Crystal; Symmetry; System; Functional; Result
InBNP; R3m; -; DFT-LDA; cell volume per atom 13.6 Å3/atom
romarchite (SnO); -; P4/nmm starting geometry; DFT-LDA; "second-order elastic constant C33 44.08 GPa; second-order elastic constant C44 29.98 GPa"
Gd2LaAu4Al4; Immm; -; PBE+U; cell volume per atom 22.1 Å3/atom
monoclinic ordered Ge0.25Si0.75O2; #5; -0.5% [010] uniaxial strain; RPBE; average electron effective mass 0.66 mₑ
CdZn2S3; R3; +1% biaxial strain in the (0001) plane; HSE06@PBE; calculated band gap Eg 2.59 eV
rhombohedral CoMnC2O6; #148; -; AM05; max. atomic spin moment ms 4.144 μB
monoclinic ordered Hf0.5Zr0.5N; #12; -; PET-OMAD-S (machine-learned potential); "arithmetic mean of the Voigt and Reuss shear moduli 143.8 GPa; E_Hill 363.3 GPa; polycrystalline Poisson's ratio ν (Hill average) 0.263; polycrystalline longitudinal sound velocity 6.472 km/s; transverse acoustic velocity vT in polycrystalline form 3.669 km/s; θD^el 537.0 K"
rhombohedral KNbO3; R3m; -0.8% uniaxial strain along [11-20]; DFT (PBE); "total energy per atom referenced to zero strain 0.241 meV per atom; axial stress under uniaxial loading (tensile positive) -0.686 GPa"